crystal	space group	theory	bulk modulus B0 [GPa]
Cl1 F6 Rb1	R-3m, rhombohedral	PBEsol	14
Cl4 Li2 Mn1	I-42m, tetragonal	MACE-MPA-0 (machine-learned potential)	13
Al1 Ce1 Ga3 Ni1	Cmcm, orthorhombic	MACE-MPA-0 (machine-learned potential)	83
Fe1 La2 Rh4 Sb3	P-4m2, tetragonal	PET-OMat-S (machine-learned potential)	119
β-Al2TiO5	-	MACE-MPA-0 (machine-learned potential)	177
ordered Ta0.5Nb0.5As	Imm2, orthorhombic	LDA	192
C5 Si3 Zr2	I-4m2, tetragonal	MACE-MPA-0 (machine-learned potential)	176
Cd5HgS4Se2	P3m1	SevenNet-0 (machine-learned potential)	48